ordered In<sub>0.5</sub>Al<sub>0.5</sub>As<sub>0.5</sub>Sb<sub>0.5</sub> [R3m], neutral As vacancy (VAs), 28-atom cell / revTPSS / density of states within about 0.4 eV of the Fermi energy 0.387 states/eV per atom
InGa4Sb5 [Cm], Zn substituting for Ga (site 3 of 4), 25% Zn / DFT (PBEsol) / unit-cell parameter a 14.45 Å / length of lattice vector b 4.321 Å / c-axis lattice parameter 10.72 Å / average bond length at the dopant site (4 nearest neighbors) 2.609 Å / volume change per atom -1.451 %